Compound; Symmetry; Case; Functional; Remark; Change in rigid work of separation per Cr atom relative to the pure crystal [eV]; Maximum traction under rigid separation (estimated at the r2SCAN peak-traction opening) [GPa]; Relative change in peak traction compared with the pure crystal, estimated at the r2SCAN peak opening [%]
ruthenium metal; P63/mmc, #194; (0001) cleavage through a layer of substitutional Cr on Ru sites, chromium sheet concentration 3.95/nm², equivalent to 1 in every 4 primitive planar cells, neutral supercell, split at an interlayer distance of 2.13 Å; r2SCAN+rVV10 on r2SCAN geometries; "not checked against measurements; r2SCAN probably overstates the clean faces' magnetism"; -0.33; 40.0; -4.8